Simulation summary

compound; case; theory; remark; result
O vacancy with added F near the Al₂O₃/GaN(0001) interface; 1.1 Å into the amorphous Al2O3 from interface 1, the Ga face, (0001), of GaN against Al2O3; r²SCAN; "one site in one model; not checked against measurements"; energy released on binding a free F atom, with the defect in charge state 0 both before and after 5.54 eV
•N≡Al2Ga dangling bond with an added F, near the interface of Si₃N₄ on polar-face Al₀.₂₅Ga₀.₇₅N; 1.0 Å into the Al0.25Ga0.75N from interface 2, the N face, (000-1), of Al0.25Ga0.75N against Si3N4; HISS; "one site in one model; the site was built around H, so may be tight; a lower structure may be missing; a nearby site is lower; a lower state of another sort isn't counted; not checked against measurements"; "energy released on binding a free F atom, with the defect in charge state 0 both before and after 2.63 eV; F binding energy Eb (free-atom reference, EF at the Al₀.₂₅Ga₀.₇₅N VBM, positive = bound) 2.63 eV"
F-decorated regular C-C bond near the interface of SiO₂ on polar 4H-SiC faces, model 4; 1.1 Å into the 4H-SiC from interface 1, the Si face, (0001), of 4H-SiC against SiO2; HISS; "one site in one model; the passivant doesn't stay bonded at the defect; its depth differs with its charge; not checked against measurements"; "energy released on binding a free F atom, with the defect in charge state -1 both before and after 5.05 eV; Eb vs. free F atom (EF = Ev + Eg/2 in 4H-SiC, > 0 if bound) 2.21 eV; binding energy relative to an isolated F atom with the Fermi level at the conduction band minimum of 4H-SiC (positive = bound) 4.05 eV"
oxygen vacancy with incorporated fluorine near the interface between amorphous HfO₂ and the amorphous SiO₂ beneath it; 5.5 Å into the amorphous SiO2 from interface 1; HISS; "one site in one model; not checked against measurements"; "energy released on binding a free F atom, with the defect in charge state +1 both before and after 6.52 eV; energy released on binding a free F atom, with the defect in charge state 0 both before and after 2.64 eV; F binding energy with EF at the valence band edge of a-HfO₂ (free-atom reference, positive = bound) 3.97 eV; energy required to remove the F atom to a free atom, with the Fermi level at midgap of amorphous HfO₂ 4.65 eV; F binding energy with EF at the conduction band edge of a-HfO₂ (free-atom reference, positive = bound) 4.63 eV"
C on O's site with added F near the interface of amorphous SiO2 on amorphous InGaZnO4; 1.7 Å into the amorphous InGaZnO4 from interface 1; HSE06; "one site in one model; includes a wider rearrangement of the stack; an unsure charge correction; its depth differs with its charge; not checked against measurements"; "F binding energy with EF at the valence band edge of a-InGaZnO₄ (free-atom reference, positive = bound) 1.03 eV; energy required to remove the F atom to a free atom, with the Fermi level at midgap of amorphous InGaZnO₄ 2.34 eV; F binding energy with EF at the conduction band edge of a-InGaZnO₄ (free-atom reference, positive = bound) 3.65 eV"
an O vacancy with added F near the interface of amorphous ZrO2 on amorphous Al2O3; 0.1 Å into the amorphous Al2O3 from interface 1; HSE06; "one site in one model; not checked against measurements"; "energy released on binding a free F atom, with the defect in charge state -1 both before and after 6.23 eV; F binding energy with EF at the conduction band edge of a-ZrO₂ (free-atom reference, positive = bound) 6.23 eV"
oxygen vacancy with incorporated fluorine near the interface between amorphous Al₂O₃ and the amorphous SiO₂ beneath it; 2.1 Å into the amorphous Al2O3 from interface 1; r²SCAN; "one site in one model; an unsure charge correction; a lower structure may be missing; not checked against measurements"; "F binding energy with EF at the valence band edge of a-Al₂O₃ (free-atom reference, positive = bound) 4.00 eV; energy required to remove the F atom to a free atom, with the Fermi level at midgap of amorphous Al₂O₃ 6.18 eV"
an O vacancy with added F near the interface of amorphous Al2O3 on SnO(001); 2.7 Å into the SnO from interface 1; r2SCAN+rVV10; "one site in one model; includes a wider rearrangement of the stack; a lower state of another sort isn't counted; not checked against measurements"; "F binding energy Eb (free-atom reference, EF at the SnO VBM, positive = bound) 4.09 eV; energy gain on capture of a neutral F atom from vacuum (Fermi level at the centre of the SnO gap, positive if exothermic) 4.09 eV; energy cost of removing the bound F as a free atom with EF at the conduction band edge of SnO 4.09 eV"